Computed values

compound, space group, case, theory, result
Au1 In2 Sn2, "Fmm2, No. 42", "(010)-oriented surface, 4.9 Å thick film", GGA-PBEsol, work function φ 4.25 eV
ZrSeTe, P3m1, "sheet, 5 layers", PW91, average DOS within approximately ±0.2 eV of the Fermi level 0.258 states/eV per atom
Al3 Ir1 Rh2, "C2/m, No. 12", "(001)-oriented surface, 19.0 Å thick film", GGA-PBEsol, specific surface energy 2.01 J/m2
GaAl2P3, Imm2, -, PET-OMAD-S+D3(BJ) (machine-learned potential), ΔEf -0.46 eV atom⁻¹